First-principles data

| formula | symmetry | case | theory | remark | formation enthalpy [eV] |
|---|---|---|---|---|---|
| In2Al5As5Sb2 | Cm | neutral Sb vacancy (site 2 of 2), 42-atom cell, from the pure elements | LDA | doubtful: it includes the strain energy of another functional's geometry | 3.44 |
| cubic Ir$_7$Nb | Fm$\bar{3}$m | neutral C$_{i}$ defect, 32-atom cell, Ir-rich | OFR2 | doubtful: it includes the strain energy of another functional's geometry | 2.00 |